## CsNa₂BO₃ (space group Pmmn)
DFT-r2SCAN results
bulk elastic modulus: 54 GPa

## CsRb₃Mg₂V₂F₁₂ (space group P6₃/mmc)
r2SCAN+U results
bulk elastic modulus: 41 GPa

## LaRu₂Ge₂ (space group I4/mmm)
DFT-PBEsol results
bulk elastic modulus: 132 GPa

## beta-tellurium(IV) oxide (space group Pbca)
r2SCAN+D4 results
bulk elastic modulus: 35 GPa
experimental value: bulk modulus 51.3 GPa (orthorhombic)